Simulation summary

NiCu6 (space group C2/m) | EAM (force field) | G_Hill 53.36 GPa | modulus of elasticity (Hill average) 142.7 GPa | Poisson's ratio (Voigt–Reuss–Hill average) 0.337 | aggregate compressional wave velocity VP 4.942 km s⁻¹ | transverse sound velocity vt of the polycrystalline aggregate 2.451 km s⁻¹ | Debye temperature from elastic constants 360.3 K
Cd3Hg2ZnTe6 (space group P3m1) | PBE | compression modulus 34 GPa
VSn2PtS8 (space group P2), two-dimensional structure, 1 layer | PBE+D3(BJ) (remark: doubtful: the cell's symmetry or starting geometry may have kept it from a lower structure) | E_vac − EF 5.99 eV
WMo2S6 (space group Cm), two-dimensional structure, 1 layer | HSE06 | calculated VBM–CBM gap 2.21 eV
matlockite-type BaFCl, (100) surface, 6.5 Å film | PBE0@PBE | ionisation energy 7.16 eV
bct indium, (001) surface, 4.3 Å film | PBE+D3(BJ) (remark: doubtful: it includes the strain energy of another functional's geometry) | specific surface energy 0.68 J/m² [experiment: In (I4/mmm): mean surface energy 0.674 J/m² (high temperature, near melting point)]
lead bromide (PbBr2) (space group P63mc), two-dimensional structure, 2 layers | rev-vdW-DF2 | energy of cleavage 0.18 J/m²
Sr3P4 (space group Fdd2), (010) surface, 12.9 Å film | PET-MAD-S 1.6+D3(BJ) (machine-learned potential) | specific surface energy 0.73 J/m²
B2S2Te (space group I41md) | PBE | calculated width of the largest electronic gap close to EF 1.810 eV | calculated HOMO-LUMO energy gap ΔEHL 1.810 eV
CrCS (space group Pmn21), (100) surface, 4.3 Å film | LDA (remark: doubtful: the cell's symmetry or starting geometry may have kept it from a lower structure) | EA 4.10 eV
HfNiSi (space group I-4m2), neutral nickel-site vacancy (VNi), under -0.75% of biaxial strain in the (001) plane (on the ordered crystal's own axes), 24-atom cell, from the pure elements | PBE | E_form 1.49 eV
Zn2Cd2TeSe2S (space group P2) | PBEsol | formation energy from the elements -0.55 eV per atom
yttrium oxide (Y2O3) (space group R-3c), (0001) surface, 12.5 Å film | LDA | ionisation energy 3.75 eV
Al4P3As (space group Amm2) | PBE | electron effective mass m* 0.32 m_e
Mg2SO (space group P4/mmm), (110) surface, 4.9 Å film | PBE0@PBE | ionisation energy 7.26 eV
WTaSTe3 (space group Pm) | r²SCAN | average DOS within approximately ±0.4 eV of the Fermi level 0.380 states/eV per atom
TiSnS3Se (space group P3m1), substitutional arsenic impurity at the sulfur site (AsS) (site 1 of 3), 16.7% As | PBE+D3(BJ) | cell length a 3.596 Å | cell length c 11.22 Å | average distance from the dopant site to its 3 nearest neighbors 2.607 Å | ΔV_atom/V_atom -0.776 %
Bi2TaSbO8 (space group Immm) | PBEsol (remark: doubtful: it includes the strain energy of another functional's geometry) | formation energy from the elements -1.69 eV per atom
In2GaAlO6 (space group Cm) | PBEsol | cell length a 12.13 Å | b-axis length 3.127 Å | cell length c 6.399 Å
InGaS2 (space group Pmn21), neutral sulfur-site vacancy (VS) (next to 3 In), 32-atom cell | PBEsol (remark: doubtful) | calculated width of the largest electronic gap close to EF 0.693 eV | calculated HOMO-LUMO energy gap ΔEHL 0.693 eV
zinc selenide (ZnSe), slab model of the (11-20) surface, about 8 Å thick | HSE06 | ionisation energy 6.52 eV
Hf2Zr2NbC3N2 (space group Imm2) | PBEsol | volume 11.8 Å³ per atom
SnSiO4 (space group Cmmm), (010) surface, 9.8 Å film | r²SCAN | specific surface energy 1.52 J/m²
HfTi2Ta2NbN6 (space group Pmm2) | r²SCAN | average DOS within approximately ±0.4 eV of the Fermi level 0.379 states/eV per atom